According to ωB97M-V/C-PCM//B3LYP-D4, the aqueous cleavage of the Si-Ge bond of SiF3-Ge(SiH3)3 (a cluster model of SiGe) by OH⁻ (3 further explicit waters, etchant at 1 mol/L, associative path) (remark: this method missed its lab check; rough, as its top isn't a saddle; ωB97M-V's barriers for Ge and SiGe are far above those from measured etch rates) has a Gibbs energy barrier at 25 °C (largest rise from the reactants or any minimum reached first) of 38.6 kJ/mol and a log10 of the Eyring rate per bond in s⁻¹ (25 °C, 1 mol/L of etchant) of 6.0.

At the ωB97M-V/SMD//B3LYP-D4 level, the aqueous cleavage of the Ge-Ge bond of GeH2(GeH3)-GeH3 (a cluster model of germanium) by F⁻ (1 further explicit water, etchant at 1 mol/L, an alternative to the lowest path found, direct path with no adduct) (remark: this method missed its lab check; rough, as a constrained structure stands in for a saddle; with so few waters the barrier may be far off; ωB97M-V's barriers for Ge and SiGe are far above those from measured etch rates) shows a Gibbs energy barrier at 25 °C (largest rise from the reactants or any minimum reached first) of 123.7 kJ/mol.

At the ωB97M-V/C-PCM//B3LYP-D4 level, the aqueous GeH$_2$(SiH$_3$)-SiH$_3$ + HF$_2$⁻ reaction (Ge–Si cleavage, SiGe cluster model) (with 6 extra water molecules treated explicitly, 1 mol L⁻¹ etchant, direct pathway involving no adduct) (remark: this method missed its lab check; ωB97M-V's barriers for Ge and SiGe are far above those from measured etch rates) shows a Gibbs energy barrier at 25 °C (largest rise from the reactants or any minimum reached first) of 168.4 kJ/mol and a log10 of the Eyring rate per bond in s⁻¹ (25 °C, 1 mol/L of etchant) of -16.7.

At the LC-ωPBE-D3(BJ)/SMD//B3LYP-D4 level, the aqueous cleavage of the Si-C bond of Si(OH)3-CF3 (a cluster model of a low-k film, as made or after a plasma) by water (3 further explicit waters, in pure water, an alternative to the lowest path found, associative path) (remark: this method missed its lab check) shows a Gibbs energy barrier at 25 °C (largest rise from the reactants or any minimum reached first) of 106.5 kJ/mol.

According to LC-ωPBE-D3(BJ)/SMD//B3LYP-D4, the aqueous cleavage of the Si-N bond of Si(NH2)3-NH2 (a cluster model of silicon nitride) by HF2⁻ (1 further explicit water, etchant at 1 mol/L, associative path) (remark: this method missed its lab check; with so few waters the barrier may be far off; ωB97M-V's Si-N barriers are far below those from measured etch rates) has a Gibbs energy barrier at 25 °C (largest rise from the reactants or any minimum reached first) of 59.8 kJ/mol and a log10 of the Eyring rate per bond in s⁻¹ (25 °C, 1 mol/L of etchant) of 2.3.

According to ωB97M-V/SMD//B3LYP-D4, the aqueous cleavage of the Si-N bond of Si(CH3)(NH2)2-NHSiH3 (a cluster model of SiCN) by HF with H3PO4 (3 further explicit waters, etchant at 1 mol/L, its parts already together, an alternative to the lowest path found, associative path) (remark: this method missed its lab check; ωB97M-V's Si-N barriers are far below those from measured etch rates) has a Gibbs energy barrier at 25 °C (largest rise from the reactants or any minimum reached first) of 49.6 kJ/mol.

At the r2SCAN-D4/SMD//B3LYP-D4 level, the aqueous cleavage of the Si-H bond of Si-H at a corner of a ten-atom cage cut from silicon and capped with H, as on a (111) face (a cluster model of silicon) by NH2O⁻ (extra explicit waters: 3, etchant: 1 M, mechanism: associative, path: alternative to the lowest found) (remark: this method missed its lab check) shows a Gibbs energy barrier at 25 °C (largest rise from the reactants or any minimum reached first) of 97.1 kJ/mol.

According to ωB97M-V/C-PCM//B3LYP-D4, solution-phase Si–Br scission by HF (halogen-etched silicon model cluster Si(SiH$_3$)$_3$–Br, water as solvent) (3 added explicit waters, c(etchant) = 1 mol/L, along the associative path) (remark: this method missed its lab check) has a Gibbs energy barrier at 25 °C (largest rise from the reactants or any minimum reached first) of 39.0 kJ/mol and a log10 of the Eyring rate per bond in s⁻¹ (25 °C, 1 mol/L of etchant) of 6.0.

According to ωB97M-V/SMD//B3LYP-D4, the aqueous cleavage of the Si-N bond of Si(SiH3)2(NH2)-NHSiH3 (a cluster model of silicon-rich nitride) by OH⁻ (3 further explicit waters, etchant at 1 mol/L, associative path) (remark: this method missed its lab check; ωB97M-V's Si-N barriers are far below those from measured etch rates) has a Gibbs energy barrier at 25 °C (largest rise from the reactants or any minimum reached first) of 54.0 kJ/mol, a log10 of the Eyring rate per bond in s⁻¹ (25 °C, 1 mol/L of etchant) of 3.3 and a log10 of the second-order Eyring rate constant per bond in L mol⁻¹ s⁻¹ (25 °C, dilute limit) of 3.3.

At the ωB97M-V/C-PCM//B3LYP-D4 level, H$_2$O$_2$/F⁻ oxidation of the Ge-H bond in the SiGe cluster model GeH$_2$(SiH$_3$)-H, in water (1 mol dm⁻³ preassociated etchant, 3 further water molecules treated explicitly, oxidation in one elementary step) (remark: this method missed its lab check; B3LYP-D4 and ωB97M-V disagree, so the saddle may be misplaced; probably too high, as this functional overestimates saddles with a long O-O bond; ωB97M-V's barriers for Ge and SiGe are far above those from measured etch rates) shows a Gibbs energy barrier at 25 °C (largest rise from the reactants or any minimum reached first) of 171.6 kJ/mol and a log10 of the Eyring rate per bond in s⁻¹ (25 °C, 1 mol/L of preassociated etchant) of -17.3.

At the PBE0-D3(BJ)/SMD//B3LYP-D4 level, the aqueous cleavage of the Si-O bond of Si(C6H5)(OH)2-OSiH3 (a cluster model of a low-k film or a silane's monolayer) by HF2⁻ (3 further explicit waters, etchant at 1 mol/L, associative path) (remark: this method missed its lab check) shows a Gibbs energy barrier at 25 °C (largest rise from the reactants or any minimum reached first) of 50.7 kJ/mol and a log10 of the Eyring rate per bond in s⁻¹ (25 °C, 1 mol/L of etchant) of 3.9.

At the r2SCAN-D4/SMD//B3LYP-D4 level, the reaction MoO$_2$(OH)-OMoO$_2$OH + CH3COOH (aq, Mo-O cleavage, MoO$_3$ cluster model) (3 additional explicit water molecules, 1 M etchant, pathway in which the metal first binds the incoming group) (remark: this method missed its lab check; the metal has fewer neighbors than in many solids, so may react far more easily than its film; the metal may hold too few waters; ωB97M-V's barriers on metals are below measured ones; forms with a further bridge, which can be much lower, were left out) shows a Gibbs energy barrier at 25 °C (largest rise from the reactants or any minimum reached first) of 34.6 kJ/mol and a log10 of the Eyring rate per bond in s⁻¹ (25 °C, 1 mol/L of etchant) of 6.7.

According to ωB97M-V/SMD//B3LYP-D4, aqueous-phase silicon–nitrogen bond scission by two HF in silicon nitride modeled as the Si(NH$_2$)(OH)$_2$-NH$_2$ cluster (with 3 extra water molecules treated explicitly, 1 mol L⁻¹ preassembled etchant, via an associative pathway) (remark: this method missed its lab check; ωB97M-V's Si-N barriers are far below those from measured etch rates) has a Gibbs energy barrier at 25 °C (largest rise from the reactants or any minimum reached first) of 39.8 kJ/mol and a log10 of the Eyring rate per bond in s⁻¹ (25 °C, 1 mol/L of preassociated etchant) of 5.8.

According to ωB97M-V/C-PCM//B3LYP-D4, the wet-etch step in which aqueous HF cleaves the Si-Si bond of the Si(OH)$_3$-Si(SiH$_3$)(GeH$_3$)$_2$ cluster representing SiGe (3 added explicit waters, c(etchant) = 1 mol/L, along the associative path) (remark: this method missed its lab check) has a Gibbs energy barrier at 25 °C (largest rise from the reactants or any minimum reached first) of 66.8 kJ/mol and a log10 of the Eyring rate per bond in s⁻¹ (25 °C, 1 mol/L of etchant) of 1.1.

At the LC-ωPBE-D3(BJ)/SMD//B3LYP-D4 level, the cleavage of the Ge-H bond of GeH(SiH$_3$)$_2$-H (a cluster model of SiGe) by OH⁻ with N(CH$_3$)$_4$⁺ in aqueous solution (microsolvated by 3 additional H2O, c(preassociated etchant) = 1 mol/L, direct path without an adduct) (remark: this method missed its lab check; rough, as its top isn't a saddle; ωB97M-V's barriers for Ge and SiGe are far above those from measured etch rates) shows a Gibbs energy barrier at 25 °C (largest rise from the reactants or any minimum reached first) of 130.9 kJ/mol and a log10 of the Eyring rate per bond in s⁻¹ (25 °C, 1 mol/L of preassociated etchant) of -10.1.

At the ωB97M-V/C-PCM//B3LYP-D4 level, HF-mediated Si–N bond cleavage in the SiF$_3$-NHSiF$_3$ cluster model of SiN_x in water (3 added explicit waters, c(etchant) = 1 mol/L, along the associative path) (remark: this method missed its lab check; ωB97M-V's Si-N barriers are far below those from measured etch rates) shows a Gibbs energy barrier at 25 °C (largest rise from the reactants or any minimum reached first) of 31.7 kJ/mol and a log10 of the Eyring rate per bond in s⁻¹ (25 °C, 1 mol/L of etchant) of 7.2.

According to LC-ωPBE-D3(BJ)/SMD//B3LYP-D4, the aqueous oxidation of the Si-C bond of Si(OH)F2-CH3 (a cluster model of a low-k organosilicate) by H2O2 (3 further explicit waters, etchant at 1 mol/L, an alternative to the lowest path found, multistep oxidation) (remark: this method missed its lab check) has a Gibbs energy barrier at 25 °C (largest rise from the reactants or any minimum reached first) of 167.6 kJ/mol.

At the LC-ωPBE-D3(BJ)/SMD//B3LYP-D4 level, the aqueous oxidation of the Ge-Si bond of Ge(SiH3)2(OH)-SiH3 (a cluster model of SiGe) by H2O2 with HCl (3 further explicit waters, etchant at 1 mol/L, its parts already together, multistep oxidation) (remark: this method missed its lab check; ωB97M-V's barriers for Ge and SiGe are far above those from measured etch rates) shows a Gibbs energy barrier at 25 °C (largest rise from the reactants or any minimum reached first) of 116.6 kJ/mol and a log10 of the Eyring rate per bond in s⁻¹ (25 °C, 1 mol/L of preassociated etchant) of -7.6.

At the r2SCAN-D4/SMD//B3LYP-D4 level, the aqueous cleavage of the Zr-O bond of Zr(OH)3-OZr(OH)3 (a cluster model of ZrO2) by F⁻ (4 further explicit waters, etchant at 1 mol/L, a path on which the metal first binds the new group) (remark: this method missed its lab check; the metal has fewer neighbors than in many solids, so may react far more easily than its film; the metal may hold too few waters; ωB97M-V's barriers on metals are below measured ones; forms with a further bridge, which can be much lower, were left out) shows a Gibbs energy barrier at 25 °C (largest rise from the reactants or any minimum reached first) of 44.7 kJ/mol and a log10 of the Eyring rate per bond in s⁻¹ (25 °C, 1 mol/L of etchant) of 5.0.

At the ωB97M-V/C-PCM//B3LYP-D4 level, the aqueous-phase hydrolysis of the In-Sb linkage by water in the In(OH)$_2$(H$_2$O)-SbH$_2$ cluster representing InSb (neat H₂O, hydrolytic route, 3 added explicit H₂O) (remark: this method missed its lab check; B3LYP-D4 and ωB97M-V disagree, so the saddle may be misplaced; the metal has fewer neighbors than in many solids, so may react far more easily than its film; the metal may hold too few waters; ωB97M-V's barriers on metals are below measured ones) shows a Gibbs energy barrier at 25 °C (largest rise from the reactants or any minimum reached first) of 119.8 kJ/mol and a log10 of the Eyring rate per bond in s⁻¹ (25 °C, in pure water) of -8.2.

At the ωB97M-V/C-PCM//B3LYP-D4 level, the aqueous Al(OH)F(H$_2$O)-NHAl(OH)$_2$(H$_2$O) + HCl reaction (Al–N cleavage, AlN cluster model) (via initial addition of the incoming ligand to the metal, 1 M etchant as a preformed complex, 3 added explicit waters) (remark: this method missed its lab check; the metal has fewer neighbors than in many solids, so may react far more easily than its film; the metal may hold too few waters; ωB97M-V's barriers on metals are below measured ones; forms with a further bridge, which can be much lower, were left out) shows a Gibbs energy barrier at 25 °C (largest rise from the reactants or any minimum reached first) of 92.3 kJ/mol and a log10 of the Eyring rate per bond in s⁻¹ (25 °C, 1 mol/L of preassociated etchant) of -3.4.

According to ωB97M-V/C-PCM//B3LYP-D4, P–O bond cleavage in PO(OH)$_2$-OSi(OH)$_3$ (a cluster model of phosphosilicate glass) by HF in aqueous solution (extra explicit waters: 3, etchant: 1 M, mechanism: associative, path: alternative to the lowest found) (remark: this method missed its lab check) has a Gibbs energy barrier at 25 °C (largest rise from the reactants or any minimum reached first) of 129.3 kJ/mol.

According to ωB97M-V/C-PCM//B3LYP-D4, the aqueous cleavage of the Si-O bond of Si(CH3)(OH)2-OSiH3 (a cluster model of a low-k organosilicate) by HF (1 further explicit water, etchant at 1 mol/L, associative path) (remark: this method missed its lab check) has a Gibbs energy barrier at 25 °C (largest rise from the reactants or any minimum reached first) of 92.9 kJ/mol and a log10 of the Eyring rate per bond in s⁻¹ (25 °C, 1 mol/L of etchant) of -3.5.

At the ωB97M-V/SMD//B3LYP-D4 level, aqueous Sn-O scission with F⁻ as the etching species (Sn(OH)F$_2$-OSn(OH)$_3$ cluster for SnO$_2$) (explicit solvation by 3 extra H2O, etchant conc. 1 M, alternate mechanism to the lowest found, via initial addition of the new ligand to the metal) (remark: this method missed its lab check; the metal has fewer neighbors than in many solids, so may react far more easily than its film; the metal may hold too few waters; ωB97M-V's barriers on metals are below measured ones; forms with a further bridge, which can be much lower, were left out) shows a Gibbs energy barrier at 25 °C (largest rise from the reactants or any minimum reached first) of 68.5 kJ/mol.

According to r2SCAN-D4/SMD//B3LYP-D4, attack by H$_2$O$_2$, with retention of its O–O bond, that ruptures the In–O bond of an InCl$_2$(H$_2$O)-OIn(OH)$_2$(H$_2$O) cluster representing In$_2$O$_3$ in aqueous medium (explicit solvation by 3 extra H2O, etchant conc. 1 M, alternate mechanism to the lowest found, via initial addition of the new ligand to the metal) (remark: this method missed its lab check; the metal has fewer neighbors than in many solids, so may react far more easily than its film; the metal may hold too few waters; ωB97M-V's barriers on metals are below measured ones; forms with a further bridge, which can be much lower, were left out) has a Gibbs energy barrier at 25 °C (largest rise from the reactants or any minimum reached first) of 34.8 kJ/mol.

At the ωB97M-V/SMD//B3LYP-D4 level, the aqueous cleavage of the Ti-N bond of TiF3-NH2 (a cluster model of the oxidised surface of a nitride of Ti) by HO2⁻ (keeping its O-O bond) (3 further explicit waters, etchant at 1 mol/L, a path on which the metal first binds the new group) (remark: this method missed its lab check; the metal has fewer neighbors than in many solids, so may react far more easily than its film; the metal may hold too few waters; ωB97M-V's barriers on metals are below measured ones) shows a Gibbs energy barrier at 25 °C (largest rise from the reactants or any minimum reached first) of 38.4 kJ/mol and a log10 of the Eyring rate per bond in s⁻¹ (25 °C, 1 mol/L of etchant) of 6.1.

According to ωB97M-V/C-PCM//B3LYP-D4, the aqueous oxidation of the Si-B bond of SiH2(OH)-BH3⁻ (a cluster model of boron-doped silicon) by H2O2 with NH3 (3 further explicit waters, etchant at 1 mol/L, its parts already together, an alternative to the lowest path found, multistep oxidation) (remark: this method missed its lab check) has a Gibbs energy barrier at 25 °C (largest rise from the reactants or any minimum reached first) of 119.3 kJ/mol.

According to ωB97M-V/SMD//B3LYP-D4, the aqueous-phase hydrolysis of the Si-O linkage by water in the Si(OSiH$_3$)F$_2$-OSiH$_3$ cluster representing SiO$_2$ (1 further explicit water, in pure water, an alternative to the lowest path found, associative path) (remark: this method missed its lab check) has a Gibbs energy barrier at 25 °C (largest rise from the reactants or any minimum reached first) of 74.6 kJ/mol.

At the r2SCAN-D4/SMD//B3LYP-D4 level, the aqueous Ga(OH)$_2$(H$_2$O)-AsH$_2$ + HF reaction (Ga–As cleavage, GaAs cluster model) (6 additional explicit water molecules, 1 M etchant, pathway in which the metal first binds the incoming group) (remark: this method missed its lab check; the metal has fewer neighbors than in many solids, so may react far more easily than its film; the metal may hold too few waters; ωB97M-V's barriers on metals are below measured ones) shows a Gibbs energy barrier at 25 °C (largest rise from the reactants or any minimum reached first) of 65.8 kJ/mol and a log10 of the Eyring rate per bond in s⁻¹ (25 °C, 1 mol/L of etchant) of 1.3.

According to LC-ωPBE-D3(BJ)/SMD//B3LYP-D4, the Si–O cleavage of Si(CH$_3$)$_2$(OH)–OSi(OH)$_3$ by the HO$_2$⁻ anion in water, with the O–O bond of the anion intact, as a cluster model of low-k organosilicate (3 added explicit waters, c(etchant) = 1 mol/L, along the associative path) (remark: this method missed its lab check) has a Gibbs energy barrier at 25 °C (largest rise from the reactants or any minimum reached first) of 68.2 kJ/mol and a log10 of the Eyring rate per bond in s⁻¹ (25 °C, 1 mol/L of etchant) of 0.8.

At the PBE0-D3(BJ)/SMD//B3LYP-D4 level, the aqueous cleavage of the B-O bond of B(OH)2-OSi(OH)3 (a cluster model of borosilicate glass) by acid hydrolysis with H3O⁺ (4 further explicit waters, etchant at 1 mol/L, an alternative to the lowest path found, associative path) (remark: this method missed its lab check; probably too high, as the hydronium must stay beside the bond) shows a Gibbs energy barrier at 25 °C (largest rise from the reactants or any minimum reached first) of 62.6 kJ/mol.

According to LC-ωPBE-D3(BJ)/SMD//B3LYP-D4, the aqueous cleavage of the Ge-O bond of Ge(GeH3)3-OGeH3 (a cluster model of germanium's native oxide) by acid hydrolysis with H3O⁺ (3 added explicit waters, c(etchant) = 1 mol/L, along the associative path) (remark: this method missed its lab check; rough, as its top isn't a saddle) has a Gibbs energy barrier at 25 °C (largest rise from the reactants or any minimum reached first) of 33.1 kJ/mol and a log10 of the Eyring rate per bond in s⁻¹ (25 °C, 1 mol/L of etchant) of 7.0.